{"formula": "the reaction chd* → cyclo[CH2CHCHCHCHCH]* + H* on Ru(0001) precovered with 2.9 tmm per nm²", "case": "1.02 nm² cell, chd: 1,3-cyclohexadiene, tmm: trimethylenemethane", "xc": "r2SCAN+rVV10//rev-vdW-DF2", "remark": "the same calculation in rev-vdW-DF2 missed its lab check on clean surfaces' barriers", "activation energy from the adsorbed reactant [eV]": 0.44, "energy of the activated complex relative to the reactant in the gas phase [eV]": -0.02}